When the MoWNb (100) surface (No. 12) (7.8 Å film) is calculated with HLE17, the calculated E_gap is 0.00 eV.
When WCa3N3 (No. 176) is calculated with OFR2, the DOS near EF (about ±0.4 eV) is 0.480 states/eV per atom.
We ran rev-vdW-DF2 on Al2La3 (No. 127) and found that its DOS near EF (about ±0.4 eV) is 1.347 states/eV per atom.
When a Se dopant on a Bi site in BiZnSrF (No. 129) (1 in 8) is calculated with vdW-DF-cx (remark: doubtful), the substitutional energy is -1.10 eV.
When Pd substituting for Ni in NiSeS (P213) (1 in 8) is calculated with r2SCAN, the cell parameter a is 5.807 Å, the average distance from the impurity site to the 6 nearest atoms is 2.526 Å and the relative variation of the volume per atom is 2.232 %.
When a neutral Al antisite on the Ru site in Al6Cu2CoRu (No. 156) (40-atom cell, from the pure elements) is calculated with AM05 (remark: doubtful: it includes the strain energy of another functional's geometry), the defect formation energy is 1.49 eV.
We ran r2SCAN on Pd3Ni3Ag2AuIn6 (R3) and found that its mass density is 9.801 g cm⁻³, its mean distance to the closest neighbouring atom is 2.648 Å, its cell parameter a is 7.567 Å, its c-axis lattice parameter is 16.37 Å, its mean Au–neighbor distance (11 nearest neighbors) is 2.871 Å and its mean Ag–neighbor distance (11 nearest neighbors) is 2.875 Å.
When Cl substituting for I (site 1 of 2) in KScTl2I6 (R3) (1 in 18) is calculated with WC (remark: doubtful: it includes the strain energy of another functional's geometry), the substitutional energy is -0.88 eV.
We ran rVV10 on an ultrathin sheet of SnFBr (No. 11) (1 layer) and found that its calculated E_gap is 2.45 eV.
We ran PBEsol on a Cl dopant on a F site in a sheet of AcFBrI (1 in 9) and found that its ionization energy is 6.78 eV.
We ran r2SCAN+D3(BJ)-ATM on HfCu2Se3 (No. 11) and found that its mean atomic volume is 21.6 Å³/atom.
We ran rVV10 on a neutral Cd vacancy in PbCdSe2 (R3m) (28-atom cell, from the pure elements) (remark: doubtful) and found that its defect formation energy is 2.60 eV.